First-principles data

β-Ga2O3 [C2/m], Cd on Ga's site, in its lowest form at each charge
functional: HSE06
remark: not checked against measurements
V_rel (q = 0): 9.9 Å3

Pb (metallic lead) [Fm-3m, #225], brittle cleavage parallel to the (111) crystallographic plane, cut between atomic planes 2.88 Å apart
functional: r2SCAN
remark: not checked against measurements
relaxed work of separation W_sep in the 1×1 surface cell (both surfaces combined): 0.588 J m⁻²
unrelaxed work of separation (both surfaces combined): 0.662 J m⁻²
ideal cleavage strength (rigid separation): 3.95 GPa
critical opening δ_c at peak cohesive stress: 0.65 Å
unrelaxed work of separation per bond broken: 0.15 eV

ordered Mg0.5Zn0.5Se [P-4m2, #115], Ca atom occupying a Zn lattice site (Ca(Zn)), an ordered alloy
functional: DD-RSH-CAM
shortest Ca–Se bond length, q = +2: 2.74 Å
calcium displacement from the lattice site in the +2 charge state: 1.57 Å
shortest Ca–Se bond length, q = 0: 2.73 Å
calcium displacement from the lattice site in the 0 charge state: 0.01 Å

pristine MgO(100), ordered monolayer of the alcohol C18H38O (R-OH → RO* + H*, R = octadecyl, H* on a surface anion)
functional: r2SCAN+rVV10 on rev-vdW-DF2 geometries
remark: this kind of calculation missed its lab check; at one density or more, protons moved, so the layer isn't quite the equation's product
grafting density giving the lowest per-molecule energy (of 3.25, 3.79 and 4.55): 4.55 molecules/nm²

Ta2N (ditantalum nitride) [P-3m1, #164], freestanding [0001]-oriented nanowire, 0.65 nm in diameter,, 12 atoms per repeat, as Ta8N4
functional: r2SCAN
remark: magnetic here, unlike the bulk, perhaps spuriously; another spin state competes
maximum atomic magnetic moment: 0.21 μ_B
algebraically smallest magnetic moment on any atom (largest moment defined as positive): 0.00 μ_B
net magnetic moment per 12-atom cell (sum of atomic moments): 0.88 μ_B

C_N in the TiN(001)/a-HfO2/TiN(001) stack, in the electrode's outer plane at interface 1, at a site bonded to 5 Ti, 8.6×10¹³ per cm²
functional: r2SCAN
remark: one site in one model; not checked against measurements
formation energy at the electrode Fermi level, referenced to graphite and molecular N2: 2.15 eV

ZnTe (zinc telluride), interstitial H atom (H(i)), net spin 0 μB at charge +1 and 1 μB at charge 0
functional: HSE06
remark: one charge is never the lowest (negative U); such energies were too low in their lab check
vertical photoionisation energy for electron release from charge state 0: 1.36 eV
photon energy of vertical emission on hole capture at charge 0, if radiative: 0.88 eV

amorphous Al2O3 film on amorphous InGaZnO4, In atom (bonded to 5 O at 2.15 to 2.32 Å and 1 N at 2.27 Å; bonded to the added N; 1.1 Å into the amorphous InGaZnO4 from the interface) at an O vacancy with added N (charge +1; 0.1 Å into the amorphous InGaZnO4 from the interface) in a stack
functional: HSE06 ΔSCF
remark: atoms' shifts narrowly missed their lab check; one small model of the interface; includes a wider rearrangement of the stack
ΔE_B(In 3d) referenced to the average line position inside the a-InGaZnO4 layer without the defect: 0.03 eV

a-Ga-Zn-O (cation ratio Ga:Zn = 2:1), O atom (bonded to 2 Ga and 1 Zn; 3.41 Å from the defect) at interstitial H (charge +1; as a hydroxyl; nearest metals Ga at 2.3 Å, Ga at 2.6 Å, Ga at 2.7 Å, Ga at 3.1 Å and Ga at 3.3 Å)
functional: LAK on r2SCAN geometries
remark: such values missed their lab check; a learned potential made the glass; includes a lasting rearrangement of the glass
¹⁷O C_Q: 5.33 MHz

rhombohedral perovskite LAO, Cu atom occupying an Al lattice site (Cu(Al)), charge -2
functional: r2SCAN
mean Bader charge on 6 O atoms at 2.1 Å from the defect centre: -1.47 e
mean Bader charge on 8 La atoms at 3.2 Å from the defect centre: 2.13 e
mean Bader charge on 3 Al atoms at 3.9 Å from the defect centre: 2.52 e

interstitial H atom near the interface of HfO2 with GaAs(110), 1.7 Å into the amorphous HfO2 from interface 2, the lower (110) face of GaAs against HfO2, bonded to 1 O at charge +1, bonded to 1 Ga + 1 Hf at charge -1
functional: HSE06
remark: one site in one model; one charge is only metastable; the H stays a proton, with its electrons on the stack's own atoms; this method missed its lab check
+1/0 CTL relative to the GaAs VBM: 1.56 eV
E_C − E_t (+1/0, GaAs): -0.31 eV
E(+1/0) − E_V, with E_V of amorphous HfO2: 4.68 eV
trap level (+1/0) below E_C of a-HfO2: 0.87 eV

C-type yttria, Ca–N defect pair (Ca(Y)–N(O)), in its lowest form at each charge
functional: HSE06
remark: not checked against measurements
relaxation volume at charge +1, Fermi level at the top of the valence band: 4.5 Å3
Ω_rel for q = +1 with E_F at the conduction-band minimum: 9.1 Å3

Al(CH3CH(CH2)CH3)Cp adsorbed on Al/Ru-terminated RuAl(110)
functional: rev-vdW-DF2
remark: this method missed its lab check; an adsorbate's ring lies on the surface, and has nearly left its metal; some starts fell apart, so it may be short-lived
formation energy with Al(s), CH4(g) and H2(g) as reference states: 5.47 eV

an O vacancy with added H near the interface of Al2O3 on As-terminated In0.5Ga0.5As(001), 5.2 Å into the amorphous Al2O3 from interface 1, the upper As-terminated (001) face of In0.5Ga0.5As against Al2O3
functional: HISS
remark: one site in one model; a lower structure may be missing; not checked against measurements
ΔE(passivation) with H2 molecules as the source or sink of atoms, for ε_F at midgap in In0.5Ga0.5As (negative values exothermic): -0.56 eV

Ti (titanium) [P6_3/mmc, #194], solute Sb atoms
functional: RPBE on r2SCAN geometries
remark: the same calculation in r2SCAN missed its lab check on differences between solutes
activation energy for vacancy-mediated diffusion at equilibrium, referenced to the most stable site: 2.49 eV

Ge(100)-2×1 with the dangling bond of every dimer atom saturated by one Br, etch step (*Ge)2GeBr2 + HCl(g) → (*Ge)GeBr2Cl + *GeH (HCl breaking the Ge-Ge back bond; once the site has reacted with 1 Br2), 1.28 nm² cell
functional: r2SCAN+rVV10
remark: includes the strain of a crowded layer; its k-points omit Γ, so the gap may be too wide; one ligand starts as a bridge to another atom
calculated HOMO–LUMO gap of the thin slab before the step, including surface states: 1.06 eV

pristine GaN(10-10), ordered monolayer of the phosphonic acid C11H23O3P (R-PO(OH)2 → RPO3H* + H*, R = undec-10-enyl, H* on a surface anion), 3.04 molecules per nm², 1 per cell
functional: rev-vdW-DF2
remark: this kind of calculation missed its lab check; such tilts were far too large; protons moved, so the layer isn't quite the equation's product
inclination of the molecular tails to the surface normal: 58 deg

otherwise clean GaAs(001)-β2(2×4), reaction Ga(C2H5)2* → GaC2H5* + H* + C2H4(g) (β-hydride elimination; the group's β H atom goes to a surface As atom that is two bonds from its site) at a threefold atom at the trench's edge and the dimer atom that it bears (Ga-H and As-Ga(C2H5)2), 2.55 nm² cell
functional: transition-state theory on r2SCAN+rVV10
remark: not checked against measurements
log k (base 10, s⁻¹) relative to the beginning of the reaction pathway, T = 400 °C: -3.1
log k (base 10, s⁻¹) relative to the beginning of the reaction pathway, T = 550 °C: -0.1
log k (base 10, s⁻¹) relative to the beginning of the reaction pathway, T = 700 °C: 1.9

reaction Rh(CH3C(O)CHC(CH2)O)(acac)2* → Rh(acac)2* + CH3C(O)CHC(CH2)O* on Rh(111) precovered with 23.5 B per nm², 1.57 nm² cell, acac: acetylacetonate
functional: rev-vdW-DF2
remark: this method missed its lab check on clean surfaces' barriers; the surface itself rearranges; the layer rearranges into a higher form than its reference, and a lower one may exist; the layer has a lower arrangement that the search missed; counts from the reactant's rearranged layer; the search may have missed a lower arrangement of the layer
reverse barrier height, E_b,rev, from products at infinite separation on the surface: 3.62 eV

a shorted capacitor of tetragonal (P4mm) PbTiO3 (001) on SrO-ended SrRuO3(001) and under Au(001), 17 cation planes thick, ending in TiO2, cubic perovskite SrRuO3 and fcc Au strained to fit the film, abrupt single-domain model, polarized away from the top interface, planes counted from the interface that the polarization points away from
functional: r2SCAN+rVV10
remark: not checked against measurements; the top electrode is strained by up to 5.7%
Fermi-level density of states of cation layer 1: 0.019 per eV per cation
Fermi-level density of states of cation layer 2: 0.0069 per eV per cation
Fermi-level density of states of cation layer 3: 0.0019 per eV per cation
Fermi-level density of states of cation layer 4: 0.00039 per eV per cation
Fermi-level density of states of cation layer 5: 0.00012 per eV per cation
Fermi-level density of states of cation layer 6: 3.8e-05 per eV per cation

a-HfO2 with each replaced O exchanged for 2 Cl, 0.8 per nm², starting from the bare surface, recoil ejection of Hf from the surface, kick along the outward normal to the Hf atom, which has 5 Hf-O and 1 Hf-Cl bonds to the surface and lies 1.50 Å below the highest atom, 1.19 nm² cell at 0 K, one trajectory after a recoil of 18.69 eV, the departing fragment being the kicked atoms with any ligands that hung on them, less any that have broken away
functional: r2SCAN molecular dynamics
remark: a learned potential made the glass
sphere-integrated spin magnetization of the escaping fragment at 13.25 fs: 0.00 μ_B
sphere-integrated spin magnetization of the escaping fragment at 24.26 fs: 0.00 μ_B
sphere-integrated spin magnetization of the escaping fragment at 38.77 fs: 0.00 μ_B
sphere-integrated spin magnetization of the escaping fragment at 52.04 fs: 0.00 μ_B
sphere-integrated spin magnetization of the escaping fragment at 68.91 fs: 0.00 μ_B
sphere-integrated spin magnetization of the escaping fragment at 86.86 fs: 0.00 μ_B

antiferrodistortive STO, Re atom occupying a Ti lattice site (Re(Ti)), charge +2, spin 1/2, about C1 symmetry, nucleus: Ti with 6 O at 1.89 to 2.01 Å, 3.95 Å from the atom with the most spin
functional: PBEsol on HSE06 geometries
remark: hardly checked against measurements for such a metal; some of the distortion may be the host's own
isotropic HFCC of titanium-47: 2.02 MHz
dipolar hyperfine constant T for ⁴⁷Ti (A∥ = a_iso + 2T): 0.64 MHz

Sn atom inserted into amorphous Ru70Ta30, relaxed from the largest voids, mean over sites
functional: PBEsol on r2SCAN geometries
remark: not checked against measurements; a learned potential made the glass
dissolution energy relative to bulk Sn: 0.27 eV
solution energy at the easiest hop's saddle against bulk Sn: 2.18 eV

CuAu-I ordered In0.5Ga0.5As, Si–Zn defect pair (Si(Ga)–Zn(Ga)), In and Ga in alternate (001) planes (the real alloy is mostly random), charge 0, atom: Si with 4 As at 2.37 to 2.41 Å, part of the defect
functional: HSE06 ΔSCF on r2SCAN geometries
remark: such values missed their lab check; one k-point can split like atoms by about 0.3 eV; the frozen core may make Si's shifts 10 to 20% too large
Si 2p core-level shift with respect to Si_Ga in the +1 charge state: -0.27 eV